- reduced-density amorphous InGaZnO4 (ρ = 5.53 g cm⁻³), In atom (neighbours O at 2.04, 2.06, 2.07 and 2.12 Å; nearest metal Zn at 3.31 Å; 2.55 Å from the defect) at an O vacancy (charge +2; the missing O was bonded to 3 In and 1 Ga; nearest metals Ga at 2.1 Å, In at 2.4 Å, In at 2.4 Å, In at 2.6 Å and In at 3.1 Å): r2SCAN ΔSCF (remark: not checked against measurements; a learned potential made the glass; without the cell's charged background, about 0.2 eV higher per unit of positive charge) ΔBE(In 3d) relative to the In mean in the defect-free film 0.80 eV
- amorphous In-Ga-Zn oxide (In:Ga:Zn = 10:1:1), In atom (with a share of the trapped electrons; neighbours O at 2.16, 2.24, 2.26 and 2.28 Å; nearest metal In at 2.76 Å; 5.26 Å from the defect) at interstitial H (charge -1; as a hydroxyl; nearest metals Zn at 2.5 Å, In at 2.6 Å, In at 2.6 Å, In at 3.0 Å and In at 3.3 Å): LAK ΔSCF on r2SCAN geometries (remark: not checked against measurements; a learned potential made the glass; it may ionize in a larger cell; metals trap two of the electrons, and in HSE06 such forms are almost never as stable as charge +1; without the cell's charged background, about 0.2 eV higher per unit of positive charge) ΔBE(In 3d) relative to the In mean in the defect-free film -0.33 eV
- In2O3 in the amorphous phase, In atom (with a share of the trapped electrons; neighbours O at 2.17, 2.25, 2.26 and 2.33 Å; nearest metal In at 3.12 Å; 1.92 Å from the defect) at an O vacancy (charge 0; the missing O was bonded to 3 In; nearest metals In at 1.9 Å, In at 2.4 Å, In at 3.1 Å, In at 3.7 Å and In at 3.8 Å): LAK ΔSCF on r2SCAN geometries (remark: not checked against measurements; a learned potential made the glass; the structure isn't a minimum in HSE06; it may ionize in a larger cell; includes a lasting rearrangement of the glass) ΔBE(In 3d) relative to the In mean in the defect-free film -0.46 eV
- amorphous indium gallium oxide with an atomic In:Ga ratio of 1:1, In atom (neighbours O at 2.01, 2.11, 2.14, 2.16, 2.29 and 2.45 Å; nearest metal Ga at 3.10 Å; 2.45 Å from the defect) at an O vacancy (charge +2; the missing O was bonded to 1 In and 2 Ga; nearest metals Ga at 1.9 Å, In at 2.5 Å, Ga at 2.7 Å, In at 3.4 Å and Ga at 3.5 Å): LAK ΔSCF on r2SCAN geometries (remark: not checked against measurements; a learned potential made the glass; includes a lasting rearrangement of the glass; without the cell's charged background, about 0.2 eV higher per unit of positive charge) ΔBE(In 3d) relative to the In mean in the defect-free film 0.15 eV